First-principles data

- glassy InGaZnO4, Zn atom (bonded to 5 O; 3.93 Å from the defect) at interstitial H (charge +1; as a hydroxyl; nearest metals Zn at 2.5 Å, Ga at 2.5 Å, In at 2.6 Å, In at 3.4 Å and In at 3.4 Å): r²SCAN (remark: such values missed their lab check; a learned potential made the glass) nuclear quadrupole coupling constant C_Q of ⁶⁷Zn 13.9 MHz, quadrupole asymmetry parameter η 0.74